DFT results

Zn4Se3S (space group No. 160), Ga interstitial defect
functional: the study of a defect (r2SCAN, against HSE06's band edges)
defect formation energy E_f (E_F at midgap, most favorable chemical potentials): 2.47 eV
midgap interstitial formation energy E_form relative to the elemental phase: 2.47 eV